DFT results

Q: What does PET-OMAD-S+D3(BJ) (machine-learned potential) give for RbInTi₂O₆ [I4̄2m, tetragonal] (at 4 GPa)?
A: The atomic volume is 11.0 A^3/atom.

Task: estimate the PET-OMat-S (machine-learned potential) result for FePt2Pd [Pmmm].
Answer: bulk modulus B0 74 GPa

Q: What does PET-MAD-S 1.6 (machine-learned potential) give for GaAlB2Sb4 [Pmm2] (remark: doubtful: it includes the strain energy of another functional's geometry)?
A: The E_f is 0.65 eV/atom.

Task: estimate the GW (G0W0@PBE) result for MgHgCl₄ [P4̄m2, tetragonal] (at 4 GPa).
Answer: computed minimum direct band gap 4.040 eV

Q: What does r2SCAN give for YScGa₄N₆ [Cm, monoclinic] (-1.6% biaxial strain in the (100) plane)?
A: The hole effective mass (harmonic mean over directions) is 2.221 mₑ, the E_strained − E_unstrained is 5.072 meV atom⁻¹ and the mean in-plane stress (negative in compression) is -3.903 GPa.

Q: What does PBE+D3(BJ) give for YBiTe2 [P3m1] (remark: doubtful)?
A: The electronic DOS in a window of about ±0.4 eV centered on the Fermi energy is 0.493 states/eV per atom.

Q: What does rev-vdW-DF2 give for Ge₄SSe₂Te [Pm, monoclinic] (-2.25% uniaxial strain along [010], other dimensions held) (remark: doubtful: the gap is so narrow that the bands may be inverted)?
A: The average electron effective mass is 0.27 mₑ.

Task: estimate the PET-MAD-S 1.6 (machine-learned potential) result for 2H-SiC (+1.2% uniaxial strain along [1-100]).
Answer: E_strained − E_unstrained 2.012 meV atom⁻¹ and uniaxial tensile stress (negative in compression) 5.158 GPa

Q: What does SCAN give for PbSi3C2Ge2 [Cmm2]?
A: The electronic DOS in a window of about ±0.2 eV centered on the Fermi energy is 0.254 states/eV per atom.

Task: estimate the r2SCAN result for a sheet of FeSe (remark: doubtful).
Answer: workfunction 4.50 eV

Task: estimate the PBE result for wurtzite AlP [P6₃mc, hexagonal] (remark: without LO-TO splitting).
Answer: maximum zone-center phonon frequency (no LO-TO splitting) 426 cm-1

Q: What does MACE-MPA-0 (machine-learned potential) give for TaNb2N3 [Immm]?
A: The atomic volume is 11.2 A^3/atom.

Q: What does PBE give for Ta₃NbC₄ [Pmmm, orthorhombic] (-0.75% uniaxial strain along [001])?
A: The first-shell Ta bond distance (max.) is 2.245 angstrom and the average transverse strain is 0.190 %.

Task: estimate the PBE+D3(BJ) result for InGaAlAs₃ [Fdd2, orthorhombic] (remark: doubtful: it includes the strain energy of another functional's geometry).
Answer: ΔE vs. Cm order 4.165 meV atom⁻¹

Task: estimate the PBEsol result for Hf₂SnSiO₈ [I4̄m2, tetragonal] (+1% biaxial strain in the (001) plane).
Answer: atomic volume 12.1 A^3/atom

Q: What does PBEsol give for a two-dimensional crystal of Bi₅SbSeTe₈ (-0.75% uniaxial strain along a shortest lattice vector)?
A: The computed minimum direct band gap is 1.097 eV.

Task: estimate the PBEsol result for ZrCr3B2 [P6/mmm].
Answer: E_f -0.29 eV/atom

Task: estimate the PBE result for cubic perovskite CsHgF₃ [Pm3̄m, cubic] (+2.4% biaxial strain in the (001) plane).
Answer: E_strained − E_unstrained 6.007 meV atom⁻¹ and mean in-plane stress (negative in compression) 1.805 GPa

Task: estimate the LDA result for Ga₂NP [Amm2, orthorhombic].
Answer: electronic DOS in a window of about ±0.4 eV centered on the Fermi energy 0.100 states/eV per atom

Task: estimate the PBEsol result for PbAs₂O₆ [P3̄1m, trigonal] (on the lattice of HgAs2O6).
Answer: G_VRH 70.19 GPa, isotropic Young's modulus in the Voigt–Reuss–Hill (VRH) scheme 186.2 GPa, elastic stiffness c11 356.4 GPa, elastic stiffness c12 173.0 GPa and elastic stiffness c13 126.6 GPa

Q: What does GW (G0W0@PBE) give for anatase TiO2 [I41/amd] (at 12 GPa)?
A: The computed bandgap is 3.46 eV.
In experiments on TiO2 (anatase, I41/amd) at ambient pressure, the band gap is 3.2 eV (bulk value).

Q: What does PBE give for LuGdIn₂ [Fm3̄m, cubic]?
A: The maximum local spin moment is 7.034 μ_B and the Poisson's ratio νH in the Hill approximation is 0.331.

Task: estimate the r2SCAN result for LiVOS [P3m1].
Answer: mean Fermi velocity ⟨vF⟩ 2.555 10⁵ m/s

Task: estimate the PET-MAD-S 1.6 (machine-learned potential) result for GaH₂F [P4/mmm, tetragonal].
Answer: E_f -0.76 eV/atom